Calculated properties

We ran hybrid DFT (HSE06) on a Si substitutional on B (SiB) in h-BN (space group P63/mmc) (at the measured lattice, charge 0, spin 1/2, about C3v symmetry, nucleus: B with 3 N at 1.43 to 1.46 Å, 2.63 Å from the atom with the most spin, mean of 6 alike) and found that its e²qQ/h for ¹¹B is 3.68 MHz, its η is 0.03, its Voronoi spin population of the atom is 0.008 electrons and its site-projected net spin of p character (PAW sphere) is 0.003 electrons.